Task: estimate the r2SCAN+SOC result for CaBaAs$_{2}$ (No. 189).
Answer: valence spin splitting 0.00 meV, valence spin splitting coefficient α 0.06 eV Å and conduction spin splitting 0.00 meV

Q: What does r2SCAN+SOC give for Ca$_{2}$SrH$_{6}$ (No. 71)?
A: The valence spin splitting is 0.00 meV, the valence spin splitting coefficient α is 0.00 eV Å, the conduction spin splitting is 0.00 meV and the conduction spin splitting coefficient α is 0.00 eV Å.

Q: What does r2SCAN+SOC give for C$_{19}$H$_{15}$BrN$_{2}$O (No. 2)?
A: The valence spin splitting is 0.00 meV, the valence spin splitting coefficient α is 0.00 eV Å, the conduction spin splitting is 0.00 meV and the conduction spin splitting coefficient α is 0.00 eV Å.

Task: estimate the r2SCAN+SOC result for K$_{6}$OBr$_{2}$Cl$_{2}$ (No. 12).
Answer: valence spin splitting 0.00 meV, valence spin splitting coefficient α 0.00 eV Å, conduction spin splitting 0.00 meV and conduction spin splitting coefficient α 0.00 eV Å

Q: What does r2SCAN+SOC give for K$_{4}$SiSe$_{4}$ (No. 137)?
A: The valence spin splitting is 0.00 meV, the valence spin splitting coefficient α is 0.00 eV Å, the conduction spin splitting is 0.00 meV and the conduction spin splitting coefficient α is 0.00 eV Å.

Task: estimate the r2SCAN+SOC result for Sb$_{2}$Te$_{5}$ (No. 12).
Answer: valence spin splitting 0.00 meV, valence spin splitting coefficient α 0.00 eV Å, conduction spin splitting 0.00 meV and conduction spin splitting coefficient α 0.00 eV Å

Q: What does r2SCAN+SOC give for AgCuAl2Te4 (I-42m)?
A: The valence spin splitting is 0.00 meV, the valence spin splitting coefficient α is 0.09 eV Å, the conduction spin splitting is 0.00 meV and the conduction spin splitting coefficient α is 0.19 eV Å.

Task: estimate the r2SCAN+SOC result for RbBr$_{6}$Cl (No. 1).
Answer: valence spin splitting 71 meV and conduction spin splitting 16 meV